Simulation summary

amorphous oxide with a metal composition of In:Ga:Zn = 3:2:1, O atom (bonded to 1 In and 2 Ga; 2.89 Å from the defect) at an O vacancy (charge +2; the missing O was bonded to 1 In and 2 Ga; nearest metals Ga at 1.7 Å, In at 2.4 Å, Ga at 2.9 Å, Ga at 3.0 Å and In at 3.4 Å) / HSE06 on r2SCAN geometries (remark: such values missed their lab check; a learned potential made the glass; includes a lasting rearrangement of the glass) / ¹⁷O C_Q: 5.24 MHz
In-Ga-O in the amorphous phase (In:Ga at. ratio 3:1), O atom (bonded to 4 In; 3.98 Å from the defect) (the higher in coupling of 2 such) at interstitial H (charge +1; as a hydroxyl; nearest metals In at 2.6 Å, In at 2.6 Å, In at 2.6 Å, In at 2.8 Å and In at 3.2 Å) / HSE06 on r2SCAN geometries (remark: such values missed their lab check; a learned potential made the glass; includes a lasting rearrangement of the glass) / ¹⁷O C_Q: 2.28 MHz
In-Ga-O in the amorphous phase (In:Ga at. ratio 1:1), O atom (bonded to 2 In and 2 Ga at 1.88 to 2.26 Å), quenched structure 8, no defects / r2SCAN with semicore states (remark: such values missed their lab check; a learned potential made the glass) / ¹⁷O C_Q: 2.26 MHz
In-Ga-O in the amorphous phase (In:Ga at. ratio 2:1), O atom (bonded to 2 In and 2 Ga; to 2 In and 1 Ga without the defect; 3.94 Å from the defect) at an O vacancy holding one H (charge -1; as H on metal; the missing O was bonded to 2 In and 1 Ga; nearest metals Ga at 1.8 Å, In at 2.0 Å, In at 2.4 Å, In at 3.4 Å and In at 3.5 Å) / DFT-r2SCAN (remark: such values missed their lab check; a learned potential made the glass; it may ionize in a larger cell; metals trap two of the electrons, and in HSE06 such forms are almost never as stable as charge +1; includes a lasting rearrangement of the glass) / ¹⁷O C_Q: -1.84 MHz / electric field gradient asymmetry parameter: 0.60
amorphous Ga-Zn oxide (Ga:Zn = 2:1), O atom (bonded to 2 Ga and 1 Zn; 3.03 Å from the defect) at an O vacancy (charge 0; the missing O was bonded to 2 Ga and 2 Zn; nearest metals Zn at 1.6 Å, Zn at 1.6 Å, Ga at 1.9 Å, Ga at 2.5 Å and Ga at 3.5 Å) / HSE06 on r2SCAN geometries (remark: such values missed their lab check; a learned potential made the glass) / ¹⁷O C_Q: 5.34 MHz
amorphous oxide with a metal composition of In:Ga:Zn = 1:4:1, O atom (bonded to 1 In, 2 Ga and 1 Zn; 2.65 Å from the defect) at interstitial H (charge -1; as a hydroxyl; nearest metals Ga at 2.5 Å, In at 2.7 Å, In at 2.8 Å, In at 3.2 Å and Ga at 3.2 Å) / DFT-r2SCAN (remark: such values missed their lab check; a learned potential made the glass; metals trap two of the electrons, and in HSE06 such forms are almost never as stable as charge +1) / ¹⁷O C_Q: -3.24 MHz / electric field gradient asymmetry parameter: 0.40
amorphous oxide with a metal composition of In:Ga:Zn = 2:1:3, O atom (bonded to 2 In and 1 Ga; 3.23 Å from the defect) at interstitial H (charge -1; as H on metal; nearest metals In at 1.8 Å, Ga at 1.9 Å, Zn at 2.5 Å, Zn at 3.2 Å and In at 3.3 Å) / LAK on r2SCAN geometries (remark: such values missed their lab check; a learned potential made the glass; usually not the lowest form at this charge; includes a lasting rearrangement of the glass) / ¹⁷O C_Q: 3.06 MHz
amorphous oxide with a metal composition of In:Ga:Zn = 2:3:1, O atom (bonded to 1 In, 1 Ga and 1 Zn; 3.82 Å from the defect) at an O vacancy (charge 0; the missing O was bonded to 1 In and 2 Ga; nearest metals In at 1.6 Å, Ga at 1.8 Å, Ga at 2.1 Å, In at 2.9 Å and In at 3.6 Å) / LAK on r2SCAN geometries (remark: such values missed their lab check; a learned potential made the glass) / ¹⁷O C_Q: 4.45 MHz
In-Ga-O in the amorphous phase (In:Ga at. ratio 1:2), O atom (neighbours Ga at 1.89 Å (which has 4 O), Ga at 1.91 Å (4 O), Ga at 1.92 Å (4 O); 1.83 Å from the defect) at an O vacancy holding one H (charge +1; as H on metal; the missing O was bonded to 1 In and 3 Ga; nearest metals Ga at 1.9 Å, Ga at 1.9 Å, Ga at 2.2 Å, In at 2.3 Å and Ga at 3.4 Å) / DFT-r2SCAN (remark: such values missed their lab check; a learned potential made the glass) / ¹⁷O C_Q: 5.14 MHz / electric field gradient asymmetry parameter: 0.45
In-Zn-O in the amorphous phase (In:Zn at. ratio 1:5), O atom (bonded to 2 In and 2 Zn at 1.95 to 2.44 Å), quenched structure 6, no defects / r2SCAN with semicore states (remark: such values missed their lab check; a learned potential made the glass) / ¹⁷O C_Q: -2.12 MHz
Ga-Zn-O in the amorphous phase (Ga:Zn at. ratio 1:1), O atom (bonded to 1 Ga and 3 Zn at 1.87 to 2.12 Å), quenched structure 8, no defects / LAK on r2SCAN geometries (remark: such values missed their lab check; a learned potential made the glass) / ¹⁷O C_Q: 2.29 MHz
amorphous Ga-Zn oxide (Ga:Zn = 5:1), O atom (bonded to 3 Ga at 1.87 to 1.98 Å), defect-free, quenched sample 6 / LAK on r2SCAN geometries (remark: such values missed their lab check; a learned potential made the glass) / ¹⁷O C_Q: 4.05 MHz